{"formula": "ScNbGe", "sg": "P4/nmm", "xc": "r²SCAN", "site-projected magnetic moment of Sc [μ_B]": 0.27, "site-projected magnetic moment of Nb [μ_B]": 0.09}
{"formula": "VMgTeO6", "sg": "#163", "xc": "r²SCAN", "site-projected magnetic moment of V [μ_B]": 0.78}